[PBEsol] zincblende CdS, uniaxial strain ε = +0.5% along [001]: energy relative to the unstrained cell = 0.043 meV/atom, uniaxial stress, positive in tension = 0.119 GPa
[r2SCAN] B8 MgTe, +1.5% isotropic strain within the (0001) plane: energy relative to the unstrained cell = 3.928 meV/atom, mean in-plane stress, positive in tension = 1.557 GPa
[LDA] 2H-Si0.5Ge0.5, +2.4% shear, axes [11-20] and [0001]: energy relative to the unstrained cell = 1.736 meV/atom, shear stress = 1.099 GPa
[r2SCAN] hexagonal ZnS, under biaxial strain of +2% in the (10-10) plane, other dimensions fixed: energy relative to the unstrained cell = 8.344 meV/atom, mean in-plane stress, positive in tension = 3.451 GPa
[r2SCAN+SOC] K2AgSb (Cmcm), -0.75% uniaxial strain along [100]: energy relative to the unstrained cell = 0.231 meV/atom, uniaxial stress, positive in tension = -0.289 GPa
[SevenNet-0 (machine-learned potential)] Cu2MnSiSe4 (#121), under biaxial strain of +1.6% in the (001) plane, other dimensions fixed: energy relative to the unstrained cell = 4.479 meV/atom, mean in-plane stress, positive in tension = 1.974 GPa
[optB88-vdW] TiGeO4 (#119), -3.6% isotropic strain within the (110) plane (remark: doubtful: the cell isn't fully relaxed): energy relative to the unstrained cell = 22.72 meV/atom, mean in-plane stress, positive in tension = -9.161 GPa
[MS-B86bl] Ti2Ru3Al (P4/mmm), +1.2% biaxial strain in the (001) plane: energy relative to the unstrained cell = 4.875 meV/atom, mean in-plane stress, positive in tension = 5.225 GPa